Calculated properties

organosilicate glass (SiCOH) with 25% of the bridging O atoms replaced by CH$_{2}$ (Si$_{32}$C$_{16}$O$_{48}$H$_{32}$ supercell), reaction Si-C + H2S → Si-SH + H-C of one molecule with one Si-C bond, at one 1.9 Å Si–C linkage selected for a low-energy final state, target Si bonded to 1 O and 3 C, leaving C to 2 H and 2 Si, with Si–C–X angles of 108°, 109° and 117° by rev-vdW-DF2 on r2SCAN+rVV10 geometries (remark: the same calculation in r2SCAN+rVV10 missed its lab check on reaction energies; the glass is a bond-switching model) => reaction energy ΔE referenced to the isolated molecule and the bare glass, negative if favorable -0.62 eV
baddeleyite-type hafnia, W–La defect pair (WHf–LaHf), charge +2, spin 1/2, about C1 symmetry, nucleus: La with 7 O at 2.30 to 2.42 Å, part of the defect, 4.38 Å from the atom with the most spin by PBEsol on HSE06 geometries (remark: the isotropic part lacks core polarization) => ¹³⁹La isotropic hyperfine coupling constant 88.8 MHz, axial component T of the ¹³⁹La A-tensor (A∥ = a$_{iso}$ + 2T) 43.2 MHz
clean amorphous Al$_{2}$O$_{3}$, surface O atom (bonded to 2 Al, and to Zr of the adsorbate; 0.2 Å above the adsorbate-free surface's top heavy atom; one of 2 alike) beside reacted ZrCl4 (split into Cl3Zr (on Al and O) and Cl (on Al)), surface coverage 0.90 nm⁻² by r2SCAN on r2SCAN+rVV10 geometries (remark: one small patch, and a learned potential made the glass; other products may be lower) => ground-state Bader charge of O -1.53 e, Bader charge of O with the core hole (hole charge included) -0.89 e, range of initial-state O 1s core-level shifts among like atoms (max − min) 0.17 eV
single Mn adatom on clean TiC(100) by transition-state theory on rev-vdW-DF2 with r2SCAN+rVV10's prefactor (remark: the same calculation in r2SCAN+rVV10 missed its lab check on barriers; functionals disagree on its spin) => rate constant k$_{hop}$(25 °C) per path, easiest direction 5.8e+08 s⁻¹, rate constant k$_{hop}$(100 °C) per path, easiest direction 2.6e+09 s⁻¹, rate constant k$_{hop}$(250 °C) per path, easiest direction 1.5e+10 s⁻¹, rate constant k$_{hop}$(400 °C) per path, easiest direction 3.8e+10 s⁻¹